| Crystal | Space group | Case | Theory | Remark | Result |
|---|---|---|---|---|---|
| La3Ru | Pnma | Pt substituting for Ru, 1 in 8 | HSE06 | - | energy of substitution -1.67 eV |
| Ba2 Bi1 Sb1 Zn1 | Cmc21 | - | HSE06 | - | crystallographic density D_x 5.926 g/cm^3; mean NN distance 3.093 Å; lattice constant a 4.830 Å; b 18.08 Å; c 8.611 Å; mean interatomic distance between bismuth and its 2 nearest neighbouring atoms 3.060 Å |
| Y3Zn9Al2 | C2/m | - | HSE12s | - | density of states within about 0.4 eV of the Fermi energy 0.390 states/eV per atom |
| Ge3C2 | Imm2 | (110) surface, 8.1 Å film | PBEsol | - | surface energy γ 1.77 J m⁻² |
| Ga2 La1 | Fd-3m | Pb_Ga defect, Pb doping level: 25% | AM05 | - | density of states within about 0.4 eV of the Fermi energy 0.524 states/eV per atom |
| Ge7 Sn5 | Cm | - | PET-OMat-S (machine-learned potential) | - | bulk elastic modulus 47 GPa |
| Ag2 Al1 Br6 Cl2 Ga1 | P1 | - | WC | doubtful: it includes the strain energy of another functional's geometry | formation energy referenced to the P1 phases of AgGaClBr3 and AgAlClBr3 0.195 meV per atom |
| Ag1 Cu3 O8 Sc4 | R-3m | - | MACE-MPA-0 (machine-learned potential) | - | Voigt–Reuss–Hill shear modulus 39.18 GPa; Hill-averaged Young's modulus 106.9 GPa; second-order elastic constant C11 196.6 GPa; second-order elastic constant C12 72.39 GPa; second-order elastic constant C13 88.17 GPa; second-order elastic constant C33 319.9 GPa |
| TiAu4 | I4/m | (101) surface, 13.5 Å film | r2SCAN | - | work function φ 5.06 eV |
| CaNb2Ir2 | I4/mmm | neutral Ir vacancy, 25-atom cell | r2SCAN+D3(BJ)-ATM+SOC | - | density of states within about 0.4 eV of the Fermi energy 0.581 states/eV per atom |
| Ge1 Te4 Ti1 | Cmc21 | - | r2SCAN+D3(BJ) | - | m_e* 0.44 mₑ |
| Al3 Cu1 Mo1 Nb1 | P63mc | - | PBEsol | - | density of states within about 0.4 eV of the Fermi energy 0.368 states/eV per atom; formation energy referenced to the P63/mmc phases of Nb2CuAl3 and Mo2CuAl3 -16.85 meV per atom |